Computed values

[RuO3(OH)(H2O)](aq), trigonal bipyramidal, doublet by B3LYP-D4/C-PCM with no outer waters -> shortest bond length from Ru to oxo 1.691 Å, longest bond length from Ru to oxo 1.733 Å, bond length from Ru to hydroxide 1.889 Å, bond length from Ru to water 2.287 Å